First-principles data

| Compound | Symmetry | Case | Functional | Remark | Result |
|---|---|---|---|---|---|
| Te₃Tl₂ | Cc, monoclinic | (010) face | HSE06, as a correction to r2SCAN+rVV10 | a learned potential puts a cut that couldn't be used 0.07 J/m² lower | ionisation energy by HSE06 4.64 eV; electron affinity by HSE06 at the most stable face 3.91 eV |
| BiCdClS₂ | Pnma, orthorhombic | (101) face | HSE06, as a correction to r2SCAN+rVV10 | - | ionisation energy by HSE06 6.86 eV; electron affinity by HSE06 4.04 eV |
| BaHgO2 | R-3m | (01-12) surface | HSE06, as a correction to r2SCAN+rVV10 | - | ionisation energy by HSE06 5.48 eV; electron affinity by HSE06 1.49 eV |
| Al₂Ca₃O₆ | I4/mmm, tetragonal | (001) face | HSE06, as a correction to r2SCAN+rVV10 | - | ionisation energy by HSE06 5.15 eV; electron affinity by HSE06 at the most stable face 0.90 eV |
| Cu2CdSnTe3S | Cm | (110) surface | HSE06, as a correction to r2SCAN+rVV10 | - | ionisation energy by HSE06 5.20 eV; electron affinity by HSE06 4.31 eV |
| HfO₄Sn | Cmmm, orthorhombic | (100) face | HSE06, as a correction to r2SCAN+rVV10 | - | ionisation energy by HSE06 8.67 eV; electron affinity by HSE06 at the most stable face 4.51 eV |
| orthorhombic LaLuO₃ | - | (100) face | HSE06, as a correction to r2SCAN+rVV10 | - | ionisation energy by HSE06 6.48 eV; electron affinity by HSE06 0.09 eV |
| CsHgSe₃Y | Cmcm, orthorhombic | (010) face | HSE06, as a correction to r2SCAN+rVV10 | about 2.3 eV more on a face of like energy | ionisation energy by HSE06 3.36 eV; electron affinity by HSE06 at the most stable face 0.96 eV |
| Mg₂S₃Zn | Cc, monoclinic | (010) face, atoms: as cut | HSE06, as a correction to r2SCAN+rVV10 | - | ionisation energy by HSE06 6.18 eV; electron affinity by HSE06 2.02 eV |
| CoF₆Sn | R-3, rhombohedral | (01-12) face | HSE06, as a correction to r2SCAN+rVV10 | - | ionisation energy by HSE06 9.00 eV; electron affinity by HSE06 at the most stable face 4.92 eV |
| Mg₂S₂SeZn | Cmc2₁, orthorhombic | (110) face, against: ZnSe | HSE06, as a correction to r2SCAN+rVV10 | - | ionisation energy by HSE06 7.00 eV; electron affinity by HSE06 3.12 eV |
| Na₂O₉Sn₄ | P-3c1, trigonal | (10-10) face | HSE06, as a correction to r2SCAN | - | ionisation energy by HSE06 6.32 eV; electron affinity by HSE06 2.84 eV |
| PtAsS | Pbcn | (100) surface | HSE06, as a correction to r2SCAN+rVV10 | - | ionisation energy by HSE06 6.17 eV; electron affinity by HSE06 4.11 eV |
| Al5As3S3 | Pmm2 | (010) surface | HSE06, as a correction to r2SCAN+rVV10 | from the mean of two faces 1.1 eV apart; a learned potential puts a cut that couldn't be used 0.11 J/m² lower | ionisation energy by HSE06 6.13 eV; electron affinity by HSE06 at the most stable face 3.98 eV |
| Mg5CdO6 | C2/m | (10-1) surface | HSE06, as a correction to r2SCAN+rVV10 | - | ionisation energy by HSE06 5.52 eV; electron affinity by HSE06 at the most stable face 0.92 eV |
| Mg₂MnO₆W | R3, rhombohedral | (10-10) face | HSE06, as a correction to r2SCAN+U+rVV10 | - | ionisation energy by HSE06 5.27 eV; electron affinity by HSE06 2.08 eV |
| HgKS₃Tm | Cmcm, orthorhombic | (010) face | HSE06, as a correction to r2SCAN+rVV10 | 4f levels left out | ionisation energy by HSE06 4.02 eV; electron affinity by HSE06 at the most stable face 1.08 eV |
| Ti7Sn3O20 | Cmmm | (100) surface | HSE06, as a correction to r2SCAN | - | ionisation energy by HSE06 8.26 eV; electron affinity by HSE06 4.96 eV |
| La₂O₇Zr₂ | Fd-3m, cubic | (211) face | HSE06, as a correction to r2SCAN | - | ionisation energy by HSE06 6.39 eV; electron affinity by HSE06 0.78 eV |
| Ba₃O₇Sn₂ | I4/mmm, tetragonal | (001) face | HSE06, as a correction to r2SCAN+rVV10 | - | ionisation energy by HSE06 4.76 eV; electron affinity by HSE06 1.13 eV |
| ordered Mg₀.₅Hg₀.₂₅Zn₀.₂₅Se | I-42m, tetragonal | (110) face | HSE06, as a correction to r2SCAN+rVV10 | from the mean of two faces 0.4 eV apart | ionisation energy by HSE06 6.48 eV; electron affinity by HSE06 4.35 eV |
| Ni7O8 | Fm-3m | (100) surface | HSE06, as a correction to r2SCAN+U+rVV10 | - | ionisation energy by HSE06 6.40 eV; electron affinity by HSE06 at the most stable face 3.92 eV |
| alpha-Nd₂S₃ | - | (100) face | HSE06, as a correction to r2SCAN+rVV10 | 4f levels left out | ionisation energy by HSE06 6.54 eV; electron affinity by HSE06 5.15 eV |